Computed values

Q: What does PBEsol give for neutral C at an interstitial site (C$_{i}$) in WNi$_{2}$ (#191) (in the nickel-rich limit, using a cell of 36 atoms)?
A: The formation energy E$_{f}$ is 0.38 eV.

Q: What does MACE-MPA-0 (machine-learned potential) give for a neutral Ga-site vacancy (VGa) (site 5 of 5) in Ga$_{5}$AlN$_{4}$As$_{2}$ (#8) (36 atoms per supercell, pure elements as reference)?
A: The formation energy E$_{f}$ is 2.40 eV.